CuAu-I ordered InGaAs2 [#115], vacancy–vacancy defect pair (V_Ga–V_As), In and Ga in alternate (001) planes (the real alloy is mostly random), charge 0, atom: In with 3 As at 2.58 to 2.59 Å, 3.1 Å from the defect / r2SCAN ΔSCF (remark: such values missed their lab check, which had only other elements; one k-point can split like atoms by about 0.3 eV; less sure, as charge may have moved towards the hole) / binding-energy shift of the In 3d photoemission peak from its position in the defect-free material: 0.65 eV / final-state relaxation contribution to the In 3d BE shift from the perfect-lattice value: -0.01 eV